DFT results

1. SiO2(101) (α-cristobalite, 4.9 single silanols/nm²), reaction O-Al(acac)2* + H2O + H2O → O-Al(OH)(acac)* + Hacac + H2O (co-reactant's ligand exchange; following O-H* + Al(acac)3 → O-Al(acac)2* + Hacac; the grafted Al is bonded to one O of the surface), 1.63 nm² cell: rev-vdW-DF2//r2SCAN+rVV10 (remark: not checked against measurements) co-adsorption energy of both molecules before reaction (negative if bound) -0.88 eV, reaction energy (from the separated reactants to the separated products) 0.91 eV, reaction energy (from the separated reactants to the separated products, at the best site found) 0.58 eV, reaction energy (from the separated reactants to the adsorbed products, before desorption) -0.23 eV, desorption energy of both gaseous products 1.15 eV